Computed values

Q: What does ωB97M-V//ωB97X-D3(BJ) give for the gas-phase abstraction Ti(CH3)2Cp2 + Cl → Ti(CH2)(CH3)Cp2 + HCl (remark: this method missed its lab check on activation energies; the saddle lies below the separated products)?
A: The H(TS) − H(separated reactants) at 298 K on the doublet (S = 1/2) surface is -53.9 kJ/mol.